DFT results

We ran SevenNet-l3i5 (machine-learned potential) on cubic RuPdP [F-43m, No. 216] (remark: without LO-TO splitting) and found that its highest-frequency Γ mode without LO–TO splitting is 220 1/cm.

When Al2AsSb [I-42d] (+2.4% biaxial strain in the (001) plane) is calculated with PET-MAD-S 1.6 (machine-learned potential), the ΔE vs. the undeformed cell is 7.917 meV per atom and the average in-plane normal stress (+ tensile, − compressive) is 2.012 GPa.

We ran PET-OMat-S (machine-learned potential) on BaMgO2 [P3121] and found that its atomic volume is 17.6 Å^3/atom.

When rhombohedral HfSn<sub>2</sub>Se<sub>6</sub> [R-3, No. 148] (+1.2% uniaxial deformation along [11-20]) is calculated with rVV10, the atomic volume is 27.0 Å^3/atom.